{"compound": "YNbGe", "space_group": "P4/nmm", "method": "r2SCAN", "density [g cm⁻³]": 6.63, "cohesive energy [eV atom⁻¹]": 5.57, "density of states at the Fermi level [per eV per atom]": 0.324}